compound  symmetry  case  functional  remark  result  lab value
Co₄AgTi₅  #123  -  PBEsol  -  ρ 7.172 g/cm³; average nearest-neighbor distance ⟨d_NN⟩ 2.568 angstrom; a-axis lattice constant 2.908 angstrom; lattice constant c 15.96 angstrom; d_avg (Ti site to first-shell neighbours) 2.541 angstrom  -
WTa₃S₈  #187  -  r2SCAN+rVV10  -  ρ 7.053 g/cm³; average nearest-neighbor distance ⟨d_NN⟩ 2.454 angstrom; a-axis lattice constant 3.288 angstrom; lattice constant c 24.72 angstrom; average S-site bond length (3 nearest neighbors) 2.455 angstrom  -
CaHgPH  #186  -  PBEsol  -  ρ 6.160 g/cm³; average nearest-neighbor distance ⟨d_NN⟩ 2.176 angstrom; a-axis lattice constant 4.217 angstrom; lattice constant c 9.543 angstrom; d_avg (Hg site to first-shell neighbours) 1.822 angstrom  -
ordered AuBTe₀.₂₅S₀.₂₅Se₁.₅  #1  -  HSE06  -  ρ 8.012 g/cm³; average nearest-neighbor distance ⟨d_NN⟩ 2.152 angstrom; a-axis lattice constant 5.759 angstrom; b 5.897 angstrom; lattice constant c 10.39 angstrom  -
UPdAu₄  #216  -  PBEsol  -  ρ 17.06 g/cm³; average nearest-neighbor distance ⟨d_NN⟩ 2.841 angstrom; a-axis lattice constant 7.610 angstrom; average Au-site bond length (6 nearest neighbors) 2.691 angstrom  -
CdAl₄Se₇  #15  -  r²SCAN  -  ρ 4.051 g/cm³; average nearest-neighbor distance ⟨d_NN⟩ 2.400 angstrom; a-axis lattice constant 16.47 angstrom; b 11.27 angstrom; lattice constant c 6.987 angstrom; conventional unit cell angle β 102.3 degrees  -
PdAgZnAl  #215  -  r²SCAN  -  ρ 8.545 g/cm³; average nearest-neighbor distance ⟨d_NN⟩ 2.626 angstrom; a-axis lattice constant 6.200 angstrom  -
nickel diselenide  #194  -  r2SCAN+rVV10  -  ρ 6.312 g/cm³; average nearest-neighbor distance ⟨d_NN⟩ 2.395 angstrom; a-axis lattice constant 3.482 angstrom; lattice constant c 10.86 angstrom; minimum nearest-neighbour distance for Ni 2.395 angstrom  NiSe2 (Pa-3): density = 6.7948 g/cm³ (300 K)
AlIn₃N₃As  #6  -  r2SCAN+rVV10  -  ρ 6.128 g/cm³; average nearest-neighbor distance ⟨d_NN⟩ 2.106 angstrom; a-axis lattice constant 5.850 angstrom; b 3.504 angstrom; lattice constant c 6.469 angstrom; conventional unit cell angle β 93.47 degrees  -
Ca₂LaYMg₄Si₄  #12  -  r²SCAN  -  ρ 3.175 g/cm³; average nearest-neighbor distance ⟨d_NN⟩ 2.825 angstrom; a-axis lattice constant 16.77 angstrom; b 4.602 angstrom; lattice constant c 7.973 angstrom; conventional unit cell angle β 118.3 degrees  -
HfZrSnS₆  #148  -  r2SCAN+D3(BJ)  -  ρ 4.709 g/cm³; average nearest-neighbor distance ⟨d_NN⟩ 2.553 angstrom; a-axis lattice constant 6.330 angstrom; lattice constant c 35.41 angstrom; average S-site bond length (3 nearest neighbors) 2.559 angstrom  -
BaNi₃Si  #129  -  r²SCAN  -  ρ 6.655 g/cm³; average nearest-neighbor distance ⟨d_NN⟩ 2.504 angstrom; a-axis lattice constant 5.958 angstrom; lattice constant c 4.801 angstrom; d_avg (Ni site to first-shell neighbours) 2.342 angstrom  -
Mg3RhO6  R-3  -  r²SCAN  -  ρ 4.261 g/cm³; average nearest-neighbor distance ⟨d_NN⟩ 1.948 angstrom; a-axis lattice constant 8.539 angstrom; lattice constant c 10.07 angstrom; average Rh-site bond length (6 nearest neighbors) 1.922 angstrom  -
PtNi  #166  spins antiparallel between neighbouring (0001) planes  PBEsol  -  ρ 16.28 g/cm³; average nearest-neighbor distance ⟨d_NN⟩ 2.597 angstrom  -
Ba2Bi2S7  Imma  -  r²SCAN  -  ρ 4.803 g/cm³; average nearest-neighbor distance ⟨d_NN⟩ 2.627 angstrom; a-axis lattice constant 10.99 angstrom; b 11.21 angstrom; lattice constant c 10.30 angstrom; d_avg (S site to first-shell neighbours) 2.609 angstrom  -
Sc₂Cu₂Ga  #127  -  r²SCAN  -  ρ 5.653 g/cm³; average nearest-neighbor distance ⟨d_NN⟩ 2.583 angstrom; a-axis lattice constant 6.900 angstrom; lattice constant c 3.537 angstrom; average Ga-site bond length (14 nearest neighbors) 3.059 angstrom  -
KLiMg₃O₄  #8  -  HSE06  -  ρ 2.734 g/cm³; average nearest-neighbor distance ⟨d_NN⟩ 2.038 angstrom; a-axis lattice constant 11.40 angstrom; b 3.388 angstrom; lattice constant c 7.976 angstrom; conventional unit cell angle β 133.8 degrees  -
Cd2HgSnTe4  P1  -  HSE06  -  ρ 6.408 g/cm³; average nearest-neighbor distance ⟨d_NN⟩ 2.848 angstrom; a-axis lattice constant 4.546 angstrom; b 7.652 angstrom; lattice constant c 7.889 angstrom; average Sn-site bond length (4 nearest neighbors) 3.069 angstrom  -
ordered HfTe₀.₂₅Se₀.₇₅  #1  -  r²SCAN  -  ρ 11.02 g/cm³; average nearest-neighbor distance ⟨d_NN⟩ 2.717 angstrom; a-axis lattice constant 6.739 angstrom; b 7.217 angstrom; lattice constant c 7.218 angstrom  -
PbSnMgSe3  I4mm  -  r²SCAN  -  ρ 6.136 g/cm³; average nearest-neighbor distance ⟨d_NN⟩ 2.738 angstrom; a-axis lattice constant 4.226 angstrom; lattice constant c 17.79 angstrom; average Mg-site bond length (2 nearest neighbors) 2.658 angstrom  -
Li₄NI  #129  -  rev-vdW-DF2  -  ρ 2.170 g/cm³; average nearest-neighbor distance ⟨d_NN⟩ 1.979 angstrom; a-axis lattice constant 8.105 angstrom; d_avg (Li site to first-shell neighbours) 1.817 angstrom  -
Ag₂TiS₂Te  #36  -  HSE06  -  ρ 4.895 g/cm³; average nearest-neighbor distance ⟨d_NN⟩ 2.401 angstrom; a-axis lattice constant 11.90 angstrom; b 7.335 angstrom; lattice constant c 7.079 angstrom; average Ti-site bond length (2 nearest neighbors) 2.208 angstrom  -
Pb2CrWO6  Fm-3m  -0.8% uniaxial strain along [110]  r²SCAN  -  ρ 10.05 g/cm³; average nearest-neighbor distance ⟨d_NN⟩ 2.126 angstrom; smallest first-neighbour distance of oxygen 1.960 angstrom; maximum first-shell bond length around oxygen 1.994 angstrom; average Poisson strain 0.261 %  -
FeAu5  Cmmm  -  PBEsol  not the ground state  ρ 17.68 g/cm³; average nearest-neighbor distance ⟨d_NN⟩ 2.802 angstrom; a-axis lattice constant 4.038 angstrom; b 12.28 angstrom; lattice constant c 3.941 angstrom; average Au-site bond length (12 nearest neighbors) 2.851 angstrom  -